Simulation summary

formula  functional  remark  decimal logarithm of the compensation charge density in cm⁻³
germanium (dopant: gallium, concentration: 10^20.15 atoms/cm³, growth temperature: 900 °C)  VASP (PBEsol)  an upper limit  12
GaAs, doped with 10^17.4 cm⁻³ Zn, grown at 400 °C with anion share 0.5  HSE (33% exact exchange) defect energies in mass action  an upper limit  12
GaAs doped to 10^16.1 cm⁻³ with carbon and heat-treated at 400 °C following growth at 500 °C in 10^−1 bar of hydrogen with the anion chemical potential a fraction 0.2 of the way from the anion-poor to the anion-rich limit  VASP (PBEsol)  an upper limit  12
Ta-doped WSe₂ (10^17.4 cm⁻³) grown at 1050 °C with an anion share of 0.3  VASP (PBEsol)  an upper limit  12